Simulation summary

formula, system, functional, remark, result
step with initial state cyclo[C(C(C)(CH2))CH(O)CHC(C)CHCH]* and final state cyclo[C(C(C)(CH2))CH(O)CC(C)CHCH]* + H* on Ru (0001), -, harmonic transition-state theory on r2SCAN+rVV10//rev-vdW-DF2, the same calculation in rev-vdW-DF2 missed its lab check on barriers, "log10 k_fwd (s⁻¹) at 200 °C -0.5; log10 k_fwd (s⁻¹) at 300 °C 2.0; log10 k_fwd (s⁻¹) at 400 °C 3.8; log10 of the reverse rate coefficient in s⁻¹ per surface site at 300 °C, for unit coverages of the reacting species 8.1"
decomposition of surface-bound MoO2Br2 to surface-bound MoO2Br and Br on Mo(110) with 3.6 coadsorbed C2H5 per nm², surface cell area 1.12 nm², harmonic transition-state theory on r2SCAN+rVV10//rev-vdW-DF2, "the same calculation in rev-vdW-DF2 missed its lab check on clean surfaces' barriers; the layer rearranges into a higher form than its reference, and a lower one may exist; the barrier may be too high, as the path starts above the reactants' lowest state; the saddle has no imaginary mode on a rigid slab; may be too fast, as any rise to the separated fragments isn't counted", log10 k_fwd (s⁻¹) at 200 °C 4.1; log10 k_fwd (s⁻¹) at 300 °C 5.6; log10 k_fwd (s⁻¹) at 400 °C 6.6